compound	space group	case	theory	remark	result	observed
Li$_{2}$PbGeSe$_{4}$	I$\bar{4}$2m, tetragonal	-	HSE06	-	E$_{f}$ -0.82 eV per atom	-
C$_{2}$H$_{2}$N$_{2}$S	Pnma, orthorhombic	under an applied pressure of 8 GPa	r2SCAN+D3(BJ)	without LO-TO splitting	top zone-centre optical mode 3577 1/cm	-
Ba$_{3}$ZnSe$_{4}$	R$\bar{3}$c, rhombohedral	+1.6% strain along [0001], no Poisson relaxation	HSE06	-	onset energy of strong light absorption (abs. coeff. 10/μm) 3.551 eV; R(589 nm) 16.32 %; index of refraction at 589 nm 2.356; absorption index k at 589 nm 0.000; index of refraction at 193 nm 2.335; absorption index k at 193 nm 1.856	-
Nb$_{5}$WCo$_{4}$	P4/mmm, tetragonal	-	PBEsol	-	density of electronic states g(E) within roughly 0.2 eV on either side of the Fermi level 1.114 states/eV per atom	-
ramsdellite TiO$_{2}$	Pnma, orthorhombic	-	DD-r2SCANH	-	calculated energy band gap 4.50 eV	TiO2 (phase not stated): band gap = 3.2 eV
MgPb$_{3}$SnSe$_{5}$	R3m, rhombohedral	-	r²SCAN	-	mean atomic volume 27.2 Å³ per atom	-
AuAg$_{2}$Te$_{2}$	C2/m, monoclinic	ε$_{biax}$ = -1.2% in the (010) plane	mBEEF	-	density of electronic states g(E) within roughly 0.2 eV on either side of the Fermi level 0.257 states/eV per atom	-
Al4As3Sb	I212121	-	WC	-	energy difference ΔE with respect to the P$\bar{4}$m2 ordered configuration -3.513 meV per atom	-
delta-Pd2Al3	P-3m1	+2% uniaxial strain along [1-100]	WC	-	calculated energy band gap 0.00 eV	-
V2Hf2O7	C2/m	-	LDA	-	largest local magnetic moment (spin contribution) 1.887 μ_B	-
thortveitite-type Mn$_{2}$As$_{2}$O$_{7}$	-	spin-polarized, FM	rSCAN	-	largest local magnetic moment (spin contribution) 4.560 μ_B	-
TiIrCo$_{4}$	F$\bar{4}$3m, cubic	+1.2% strain applied along the [001] axis	PBEsol	-	mean atomic volume 11.8 Å³ per atom	-
CsRbPb$_{2}$Br$_{6}$	P4/mmm, tetragonal	-	PBEsol	without LO-TO splitting	top zone-centre optical mode 165 1/cm	-
PdAu$_{3}$Ga$_{6}$	P3m1, trigonal	-	PBEsol	-	E$_{f}$ -0.32 eV per atom	-
TaMoCo$_{4}$Al$_{2}$	P4/mmm, tetragonal	-	OFR2	-	magnetization M 0.62 Bohr magnetons per atom	-
SbGa$_{4}$PAs$_{4}$	R3m, rhombohedral	-	r2SCAN-L	-	calculated energy band gap 0.00 eV	-
Rb$_{3}$TaSe$_{4}$	I$\bar{4}$3m, cubic	-	PET-OMat-S (machine-learned potential)	-	mean atomic volume 38.0 Å³ per atom	-
C$_{16}$H$_{48}$Ge$_{4}$Al$_{2}$P$_{2}$	P$\bar{1}$, triclinic	-	rVV10	doubtful	orientationally averaged effective hole mass (harmonic average) 3.316 mₑ	-
NbMoCr$_{2}$N$_{2}$	P4mm, tetragonal	ε$_{biax}$ = -1.5% in the (001) plane	r²SCAN	-	strain along the (001) plane normal 0.845 %	-
BaYbCu$_{2}$Se$_{2}$F$_{2}$	P4mm, tetragonal	-	SevenNet-l3i5 (machine-learned potential)	-	K$_{0}$ 56 GPa	-
C$_{2}$N$_{4}$O$_{4}$S$_{3}$	C2/c, monoclinic	-	rVV10	-	orientationally averaged effective hole mass (harmonic average) 3.810 mₑ	-
La2YCu3O6	C2/m	-	SevenNet-l3i5 (machine-learned potential)	-	mean atomic volume 17.5 Å³ per atom	-
C6H4BCl3N2Te	C2/m	-	DD-r2SCANH	-	calculated minimum direct energy gap 2.833 eV	-
Cr$_{2}$RhPt	Cmmm, orthorhombic	keeping the V$_{2}$RhPt lattice	PBEsol	-	VRH Poisson's ratio 0.221; v$_{L}$ (polycrystal) 5.751 km s⁻¹; transverse elastic wave velocity in the polycrystal 3.444 km s⁻¹; Debye temperature from elastic wave velocities 475.7 K	-